Formula & System & Functional & Remark & Result \\
\hline
methyl-terminated OSG (SiCOH) with Me/Si = 1.0 (Si22C22O33H66 cell) & reaction Si-CH3 + CH3OH → Si-OCH3 + CH4 of one molecule with one Si-CH3 bond, at one 1.85 Å bond picked for a low transition state, with the attacked Si bonded to 2 O and 2 C, and the leaving C to 3 H and 1 Si at angles of 111°, 111° and 112° to the bond & PBE0-D3(BJ) on r2SCAN+rVV10 geometries & the same calculation in r2SCAN+rVV10 missed its lab check on reaction energies; the glass is a bond-switching model & ΔEr (free gas + empty glass → reacted glass + free gaseous byproduct, < 0 if favorable) -1.19 eV \\
Ge(100)-(2×1), with one H on each dimer atom & etch step (*Ge)GeBr3 + Br(g) → *Ge• + GeBr4(g) (Br• breaking the last Ge-Ge back bond; once the site has reacted with 2 HBr), 1.28 nm² cell & rev-vdW-DF2//r2SCAN+rVV10 & not checked against measurements; a structure isn't fully relaxed; without the halogen atom's spin-orbit coupling & net reaction energy including product desorption, relative to the separated reactants -1.15 eV \\
surface step MoCl5* + Si* → MoCl4* + SiCl* on the Mo/Si-terminated (110) surface of tetragonal MoSi2 & - & rev-vdW-DF2 & this method puts whole depositions too far uphill & ΔEr (each adsorbed species calculated separately) -0.11 eV \\
amorphous Hf2Si2O5N2 & reaction Hf-O + H2 → Hf-H + H-O of one molecule with one Hf-O bond, lowest found in a search over such bonds & rev-vdW-DF2 on r2SCAN+rVV10 geometries & the same calculation in r2SCAN+rVV10 missed its lab check on reaction energies; a learned potential made the glass; the search is unsure in glasses with a metal & overall reaction energy from the free gas molecule and guest-free glass to the product (negative if downhill) -0.21 eV \\